Calculated properties

Q: What does DFT-r2SCAN give for an I-for-As substitution in ordered AlSb0.125As0.875 (space group #216) (ordered-alloy cell, site 4b, Al coordination number 4, mean interatomic distance to these Al atoms 2.48 Å)?
A: The QTAIM charge of the I atom with the defect in the +2 charge state is -0.84 e, the QTAIM charge of the I atom with the defect in the +1 charge state is -0.83 e and the QTAIM charge of the I atom with the defect in the 0 charge state is -0.82 e.

Q: What does DFT-r2SCAN give for an I-for-P substitution in ordered In0.5Al0.5P (space group #115)?
A: The QTAIM charge of the I atom with the defect in the +2 charge state is -0.66 e and the QTAIM charge of the I atom with the defect in the 0 charge state is -0.72 e.